formula & space group & case & theory & V/N [Å³ per atom] \\
\hline
IrPt$_{3}$ & P4/mmm & - & r2SCAN+SOC & 15.0 \\
Mo4Al3 & P6/mmm & - & LDA & 14.4 \\
CaSc$_{2}$AlO & P4/mmm & - & SevenNet-0 (machine-learned potential) & 18.6 \\
CaClI & C2/m & +3% uniaxial strain along [001] & r2SCAN+D3(BJ) & 35.0 \\